Simulation summary

Formula  System  Theory  Remark  Kinetic energy of the slab (at 0.3 fs) [eV]  Kinetic energy of the slab (at 2.3 fs) [eV]  Kinetic energy of the slab (at 4.4 fs) [eV]  Kinetic energy of the slab (at 6.4 fs) [eV]  Kinetic energy of the slab (at 7.5 fs) [eV]  Kinetic energy of the slab (at 9.3 fs) [eV]
Si0.5Ge0.5(100)-(2×1), with one Cl on each dimer atom  one impact of a neutral 5 eV H atom, incident along the normal, on a line that passes 0.53 Å from Cl 2.0 Å above the top and 1.22 Å from Ge at the top, slab at 0 K, depths below the host's highest atom, negative above it  r2SCAN molecular dynamics  one trajectory, not a mean  0.00  0.00  0.00  0.01  0.02  0.14